Computed values

We ran hybrid DFT (HSE06) on Au8Ag3Al2 (space group Cmmm) (remark: doubtful: it includes the strain energy of another functional's geometry) and found that its enthalpy of formation is -0.12 eV per atom.
When Ag2NiZn5 (space group I4/mmm) is calculated with MACE-MPA-0 (machine-learned potential) (remark: doubtful: it relaxed to a cell whose proportions differ from the given one's by over 8%), the enthalpy of formation is -0.09 eV per atom.
We ran vdW-DF on ordered Cs0.5Rb0.5CaH3 (space group Fm-3m) and found that its enthalpy of formation is -0.62 eV per atom.
When BiCu4Ge2Hf4Sb3Si2 (space group Fmm2) is calculated with LDA+SOC (remark: doubtful: it includes the strain energy of another functional's geometry), the enthalpy of formation is -0.28 eV per atom.
We ran hybrid DFT (HSE06) on BaCaAg2SeTeF2 (space group Imm2) and found that its enthalpy of formation is -2.12 eV per atom.
We ran PET-MAD-S 1.6 (machine-learned potential) on Pd4W (space group R-3m) and found that its enthalpy of formation is 0.01 eV per atom.
We ran DFT-LDA on a free-standing 2D crystal of Nb2O11W2 (space group R-3m) (1-layer-thick film) (remark: doubtful: it includes the strain energy of another functional's geometry) and found that its enthalpy of formation is -2.49 eV per atom.
When BaPtZn3 (space group Cmc2_1) is calculated with MS-PBEl (remark: doubtful: it includes the strain energy of another functional's geometry), the enthalpy of formation is -0.38 eV per atom.
When LaLuO3 (lanthanum lutetium oxide) (space group R-3) is calculated with WC, the enthalpy of formation is -3.57 eV per atom.
When BeCdP4Sn2 (space group I-4) is calculated with MS2, the enthalpy of formation is -0.16 eV per atom.
When FeCoTe4 (space group P2/m) is calculated with DFT (r2SCAN) (remark: doubtful: it includes the strain energy of another functional's geometry), the enthalpy of formation is -0.09 eV per atom.
When C3SbTi4 (space group P6_3/mmc) is calculated with DFT (r2SCAN), the enthalpy of formation is -0.93 eV per atom.
We ran DFT-LDA on GaTi3Zn2 (space group Cmmm) (remark: doubtful: it includes the strain energy of another functional's geometry) and found that its enthalpy of formation is -0.35 eV per atom.
We ran hybrid DFT (HSE06) on F8NiPd2 (space group C2/m) (remark: not the ground state; doubtful: it includes the strain energy of another functional's geometry) and found that its enthalpy of formation is -1.53 eV per atom.
When Mg2RhAl3 (space group P63/mmc) is calculated with DFT (r2SCAN), the enthalpy of formation is -0.47 eV per atom.
When MgRh5Ta4 (space group P4/mmm) is calculated with r²SCAN+SOC (remark: doubtful: it includes the strain energy of another functional's geometry), the enthalpy of formation is -0.51 eV per atom.
When SrZn2In (space group R3m) is calculated with DFT (PBEsol), the enthalpy of formation is -0.24 eV per atom.
When Al8CoIr2NiRh2 (space group Imm2) is calculated with DFT-LDA (remark: doubtful: it includes the strain energy of another functional's geometry), the enthalpy of formation is -0.79 eV per atom.
We ran PET-OMat-S (machine-learned potential) on NiPd3 (space group I4/mmm) and found that its enthalpy of formation is 0.02 eV per atom.
When MgLaAu4Zn2 (space group R-3m) is calculated with OFR2 (remark: doubtful: it includes the strain energy of another functional's geometry), the enthalpy of formation is -0.53 eV per atom.
We ran hybrid DFT (HSE06) on Ag3AuCu4Pt6 (space group P1) (remark: doubtful: it includes the strain energy of another functional's geometry) and found that its enthalpy of formation is -0.06 eV per atom.
We ran MACE-MPA-0+D3(BJ) (machine-learned potential) on a free-standing 2D crystal of Cl3LiZn (space group C2/m) (1-layer-thick film) and found that its enthalpy of formation is -1.56 eV per atom.
When ordered ZrSnS0.5Se3.5 (space group P3m1) is calculated with PET-OMAD-S+D3(BJ) (machine-learned potential), the enthalpy of formation is -0.86 eV per atom.
When Au4Li2Pd (space group Immm) is calculated with DFT-LDA (remark: doubtful: it includes the strain energy of another functional's geometry), the enthalpy of formation is -0.35 eV per atom.